Computed values

Au₅SbS₄ (space group P-1); r2SCAN+rVV10; ρ 8.97 g cm⁻³; decomposition energy (negative if stable) 36 meV/atom; atomization energy per atom 3.51 eV atom⁻¹
BiPb₉Pd₁₀CoZr₁₀ (space group Pmm2), (001)-oriented surface; DFT (r2SCAN); surface energy σ 1.5 J/m^2
ZnRu₄Cr₃ (space group Im-3m); DFT (r2SCAN); E_f 0.1 eV atom⁻¹
La2Zn3P4 (space group Pmn21); r2SCAN+rVV10; E_f -1.0 eV atom⁻¹
Mn₄WB₂ (space group Cmmm); DFT (r2SCAN); E_f -0.2 eV atom⁻¹
AuGeSe₃ (space group Pbcn); r2SCAN+rVV10; magnetic moment per atom 0.0 μB per atom
Zn₂AlO₆As (space group Cm); r2SCAN+rVV10; magnetic moment per atom 0.0 μB per atom
BiNiO2F (space group Cc); r2SCAN+rVV10; maximum on-site magnetic moment 1.58 Bohr magnetons; magnetization 0.00 T; energy change from FM to the most stable non-FM ordering -86 meV per magnetic atom
Ga₂Be₄Ge₃SiN₁₀ (space group P2₁), (10-2)-oriented surface; DFT (r2SCAN) (remark: may be polar); surface energy σ 2.1 J/m^2
Mn₈CuLi₃O₁₆ (space group Pmm2); r2SCAN+U (remark: the magnetic order is undecided); magnetic moment per atom 0.7 μB per atom
Mn₂CuO₄ (space group P2₁/c); r2SCAN+U; K0 145 GPa; vs measured: Mn2CuO4 (Fd-3m): bulk modulus 198 GPa
FeP3O9 (space group Cc); r2SCAN+U; ρ 3.05 g cm⁻³; decomposition energy (negative if stable) -67 meV/atom; vs measured: FeP3O9 (amorphous): density 2.8 g/cm³ (melt-quenched glass)